Simulation summary

Compound, Space group, Method, Result
MgV4O9, P4/n, r²SCAN+U, distance to the next valence band of its spin 0.00 eV
AcPuN3, C2/m, r²SCAN, distance to the next valence band of its spin 0.06 eV
Ba2Fe2Ti4O13, C2/m, r²SCAN+U, distance to the next valence band of its spin 0.00 eV
CsVF3, Pm-3m, r²SCAN+U, distance to the next valence band of its spin 0.00 eV
GeVO4, Cmmm, r²SCAN+U, distance to the next valence band of its spin 0.84 eV
SrCo3O(PO4)3, P21/m, r²SCAN+U, distance to the next valence band of its spin 0.01 eV
Na4CeNp3S8, R-3m, r²SCAN, distance to the next valence band of its spin 0.14 eV; distance to the valence top of the other spin 2.34 eV
UMoO5, Pcca, r²SCAN+U, distance to the next valence band of its spin 0.00 eV
NiGa2Se4, P1, r²SCAN, distance to the next valence band of its spin 0.00 eV
GdMoO5, P21/c, r²SCAN, distance to the next valence band of its spin 0.00 eV
CoTiTeO6, P-31c, r²SCAN+U, distance to the next valence band of its spin 0.01 eV
Pu2(CN2)3, C2/m, r²SCAN, distance to the next valence band of its spin 0.30 eV
Ba2UF8, I4/mmm, r²SCAN+U, distance to the next valence band of its spin 0.05 eV
CoAlPaO6, P312, r²SCAN+U, distance to the next valence band of its spin 0.04 eV
RbCmS4, P4/nbm, r²SCAN+rVV10, distance to the next valence band of its spin 0.61 eV
CsCoF6, C2/m, r²SCAN+U, distance to the next valence band of its spin 0.09 eV
KNi3(PO4)(P2O7), P21/c, r²SCAN+U, distance to the next valence band of its spin 0.00 eV
Ba3RuO6, P21/c, r²SCAN, distance to the next valence band of its spin 0.00 eV
Na2NiAlO4, P2/m, r²SCAN+U, distance to the next valence band of its spin 1.07 eV; distance to the valence top of the other spin 0.98 eV
Tl4NpO5, I4/m, r²SCAN, distance to the next valence band of its spin 0.13 eV
Zn2Fe2OTe3, P-4m2, r²SCAN, distance to the next valence band of its spin 0.00 eV
Ga2VCl8, C2/c, r²SCAN+U+rVV10, distance to the next valence band of its spin 0.03 eV
NaCeMgCl6, P-31c, r²SCAN+U, distance to the next valence band of its spin 0.00 eV; distance to the valence top of the other spin 1.90 eV
RbSrTiF6, Imma, r²SCAN+U, distance to the next valence band of its spin 0.00 eV